Computed values

CdAg2GeSe3Te (space group Cm); HSE12s; theoretical band gap 0.82 eV